Computed values

[RPBE-D3//r2SCAN+rVV10] MeCHO adsorbed on hydroxylated anatase TiO2(001), with 4.7 terminal OH per nm², coverage 0.78 per nm², reacted: C2H5O2 (with OH from the surface, on Ti) (remark: not checked against measurements; the real surface's reconstruction is left out; other products may be lower): reactive adsorption energy from the gas (negative if exothermic) = -0.58 eV
[r2SCAN+rVV10] SiF2 adsorbed on Si(100)-(2×1), with one H on each dimer atom, coverage 0.85 per nm², reacted: its Si on 2 Si, inserted into a surface bond, and in the surface 1 Si-Si bond opened (remark: not checked against measurements; other products may be lower): reactive adsorption energy from the gas (negative if exothermic) = -1.95 eV
[HSE06-D3//r2SCAN+rVV10] HCl adsorbed on bare wurtzite-phase ZnO(10-10), coverage 0.75 per nm², reacted: split into Cl (on Zn) and H (on O), 1 Cl-H bond opened (remark: not checked against measurements): reactive adsorption energy from the gas (negative if exothermic) = -2.24 eV
[r2SCAN+rVV10] Al(NEt2)3 adsorbed on α-cristobalite SiO2(101) with 4.9 single silanols per nm², coverage 0.61 per nm², reacted: AlC12H31N3 (with H from the surface, on O) (remark: this method missed its lab check; counts from the monomer, though the vapour can be largely dimers; other products may be lower): reactive adsorption energy from the gas (negative if exothermic) = -3.31 eV
[vdW-DF2] AlMe2(OiPr) adsorbed on bare NiSi(010), in the setting Pnma, whose b is the shortest axis, coverage 0.44 per nm², reacted: split into AlC4H10O (on Ni and Si) and CH3 (on Si), 1 Al-C bond opened (remark: not checked against measurements; the thin slab distorts; counts from the monomer, though the vapour can be largely dimers; the surface is metastable, as it has a lower form; other products may be lower): reactive adsorption energy from the gas (negative if exothermic) = -1.97 eV
[rev-vdW-DF2] Si(nPr)Cl3 adsorbed on bare W(110), coverage 0.88 per nm², reacted: split into SiC3H7 (on W) and 3 × Cl (on W), 3 Si-Cl bonds opened (remark: the same calculation in r2SCAN+rVV10 missed its lab check; other products may be lower): reactive adsorption energy from the gas (negative if exothermic) = -5.18 eV
[rev-vdW-DF2] HCl on the clean Ti-terminated TiN(111) surface, coverage 1.08 per nm², reacted: split into Cl (on Ti) and H (on Ti), 1 Cl-H bond opened (remark: the same calculation in r2SCAN+rVV10 missed its lab check; other products may be lower): reactive adsorption energy from the gas (negative if exothermic) = -4.41 eV
[vdW-DF2] HfCp2Me2 adsorbed on bare RuO2(110), coverage 0.85 per nm², reacted: split into HfC10H10 (on O and Ru) and C2H6 (unbound), 3 Hf-C bonds opened and 1 C-C bond formed (remark: the same calculation in r2SCAN+rVV10 missed its lab check; other products may be lower): reactive adsorption energy from the gas (negative if exothermic) = -5.02 eV
[ωB97M-V//r2SCAN+rVV10] ZrCl4 adsorbed on hydroxylated bixbyite Y2O3(111), with 3.1 bridging OH per nm², coverage 0.52 per nm², reacted: split into ZrCl3 (on O and Y) and Cl (on Y), 1 Zr-Cl bond opened (remark: not checked against measurements; other products may be lower): reactive adsorption energy from the gas (negative if exothermic) = -5.60 eV
[rev-vdW-DF2] WF6 at bare θ-TaN(0001) with Ta termination, coverage 1.12 per nm², reacted: split into WF4 (on Ta) and 2 × F (on Ta), 2 W-F bonds opened (remark: the same calculation in r2SCAN+rVV10 missed its lab check; the surface is metastable, as it has a lower form; other products may be lower): reactive adsorption energy from the gas (negative if exothermic) = -5.87 eV
[rev-vdW-DF2//r2SCAN+rVV10] atomic F adsorbed on chlorinated α-Al2O3(0001), with 5.1 terminal Cl and 5.1 bridging OH per nm², coverage 0.73 per nm², reacted: on 1 Al, Cl came loose from the slab, and in the surface 1 Al-Cl bond opened (remark: not checked against measurements; other products may be lower): reactive adsorption energy from the gas (negative if exothermic) = -2.75 eV
[r2SCAN+rVV10] Ti(0001) with adsorbed H2O2 and no other surface species or termination layer, coverage 0.84 per nm², reacted: split into 2 × OH (on Ti), 1 O-O bond opened (remark: this method missed its lab check; the slab's magnetism is unchecked; the slab's magnetism is probably much exaggerated): reactive adsorption energy from the gas (negative if exothermic) = -9.09 eV
[ωB97M-V//r2SCAN+rVV10] MoO2Cl2 on clean monoclinic HfO2(001), coverage 0.95 per nm², reacted: split into MoO2Cl (on Hf and O) and Cl (on Hf), 1 Mo-Cl bond opened (remark: not checked against measurements; the surface is metastable, as it has a lower form; other products may be lower): reactive adsorption energy from the gas (negative if exothermic) = -4.51 eV
[r2SCAN+rVV10] C2H2 adsorbed on Si0.5Ge0.5(100)-(2×1), with one H on each dimer atom, coverage 0.82 per nm², reacted: 1 of its C on 1 Ge, 1 of its C on 1 Si, inserted into a surface bond, and in the surface 1 Ge-Si bond opened (remark: not checked against measurements; one random arrangement of the alloy; other products may be lower): reactive adsorption energy from the gas (negative if exothermic) = -1.93 eV
[rev-vdW-DF2] Ir(111) with adsorbed SiCl4 and no other surface species or termination layer, coverage 0.98 per nm², reacted: split into SiCl3 (on Ir) and Cl (on Ir), 1 Si-Cl bond opened (remark: the same calculation in r2SCAN+rVV10 missed its lab check; other products may be lower): reactive adsorption energy from the gas (negative if exothermic) = -1.79 eV
[HSE06-D3//r2SCAN+rVV10] SiCl4 adsorbed on fluorinated monoclinic ZrO2(001) with 7.5 bridging F per nm², coverage 0.93 per nm², reacted: split into SiCl3 (on O and Zr) and Cl (on Zr), 1 Si-Cl bond opened (remark: not checked against measurements; other products may be lower): reactive adsorption energy from the gas (negative if exothermic) = -1.70 eV
[rev-vdW-DF2] BCl3 adsorbed on bare Co(0001), coverage 1.19 per nm², reacted: split into BCl (on Co) and 2 × Cl (on Co), 2 B-Cl bonds opened (remark: the same calculation in r2SCAN+rVV10 missed its lab check; other products may be lower): reactive adsorption energy from the gas (negative if exothermic) = -2.72 eV
[r2SCAN+rVV10] CF2 adsorbed on bare CoSi2(111), ending in a Si-Co-Si trilayer, coverage 0.91 per nm², reacted: split into CF (on Co and Si) and F (on Si), 1 C-F bond opened (remark: not checked against measurements; other products may be lower): reactive adsorption energy from the gas (negative if exothermic) = -3.52 eV
[HSE06-D3//r2SCAN+rVV10] AlMe3 adsorbed on bare β-Si3N4(10-10), coverage 0.76 per nm², reacted: split into AlCH3 (on N) and 2 × CH3 (on Si), 2 Al-C bonds opened (remark: not checked against measurements; counts from the monomer, though the vapour can be largely dimers): reactive adsorption energy from the gas (negative if exothermic) = -8.54 eV
[rev-vdW-DF2] TMI on a clean Cu(100) surface, coverage 0.99 per nm², reacted: split into InCH3 (on Cu) and 2 × CH3 (on Cu), 2 In-C bonds opened (remark: the same calculation in r2SCAN+rVV10 missed its lab check): reactive adsorption energy from the gas (negative if exothermic) = -1.31 eV
[r2SCAN+rVV10] AsH3 adsorbed on Mo(110), with half a layer of O in threefold hollows (2×1), coverage 0.89 per nm², reacted: split into AsH (on Mo) and 2 × H (on Mo), 2 As-H bonds opened (remark: not checked against measurements; other products may be lower): reactive adsorption energy from the gas (negative if exothermic) = -2.09 eV
[rev-vdW-DF2] adsorbed N2O on the clean (001) surface of C54-TiSi2, coverage 0.64 per nm², reacted: split into N2 (on Ti) and O (on Si and Ti), 1 N-O bond opened (remark: not checked against measurements; the thin slab distorts; the surface is metastable, as it has a lower form; other products may be lower): reactive adsorption energy from the gas (negative if exothermic) = -5.14 eV
[RPBE-D3//r2SCAN+rVV10] SiCl4 on hydroxylated β-phase Ga2O3(010), 5.8 terminal and 5.8 bridging OH per nm², coverage 0.73 per nm², reacted: split into SiCl3 (on O) and Cl (on Ga), 1 Si-Cl bond opened (remark: not checked against measurements; other products may be lower): reactive adsorption energy from the gas (negative if exothermic) = -1.47 eV
[r2SCAN+rVV10] hydroxylated rutile SnO2(110) with 4.7 terminal OH and 4.7 bridging OH per nm², with NH3 adsorbed, coverage 0.78 per nm², reacted: NH4 (with H from the surface, unbound) (remark: not checked against measurements; depends on the slab's thickness; other products may be lower): reactive adsorption energy from the gas (negative if exothermic) = -0.68 eV
[HSE06-D3//r2SCAN+rVV10] HCl adsorbed on GaN(0001), F-terminated at θ = 3/4 with respect to top Ga, coverage 0.95 per nm², reacted: split into Cl (on Ga) and H (on F), 1 Cl-H bond opened (remark: not checked against measurements; the slab has an unscreened polarization field; other products may be lower): reactive adsorption energy from the gas (negative if exothermic) = -1.51 eV
[ωB97M-V//r2SCAN+rVV10] MgCp2 adsorbed on bare amorphous InGaZnO4, coverage 0.86 per nm², reacted: split into MgC5H5 (on O and Zn) and C5H5 (on In), 5 Mg-C bonds opened (remark: not checked against measurements; one small patch, and a learned potential made the glass; other products may be lower): reactive adsorption energy from the gas (negative if exothermic) = -3.20 eV